Calculated properties

Within r2SCAN+rVV10 with HSE06 band edges, Pm-3m SrTl(110) on P-3m1 CaZn2P2(10-11) (remark: this method failed a lab check: a barrier's change between two metals on one substrate) is found to have an electron barrier of 0.591 eV and a hole barrier of 0.905 eV.